Computed values

r²SCAN+rVV10 predicts that InAlN$_2$ (Pmc2$_1$) has a D$_{calc}$ of 5.56 g/cc, an energy relative to competing phases of 36 meV per atom and an E$_{coh}$ per atom of 4.87 eV/atom.